## Ti4SiC2S in P-6m2, neutral S vacancy, 32-atom cell
r2SCAN meta-GGA results
average outward breathing displacement of the defect's nearest neighbours: 0.009 Å
maximum displacement of a host atom from its unrelaxed position: 0.076 Å

## Ti6O in C2/m, substitutional P on the O site, 1 out of 4
OFR2 results
remark: doubtful: it includes the strain energy of another functional's geometry
substitution energy E_sub: 4.98 eV

## AgAlTeSe in I2_12_12_1
HSE06 hybrid DFT results
theoretical bandgap: 1.65 eV

## ordered Rb0.5K0.5Br0.5I0.5 in P4/mmm, (110) facet, thickness t = 13.8 Å
r2SCAN meta-GGA results
VBM depth below vacuum: 6.03 eV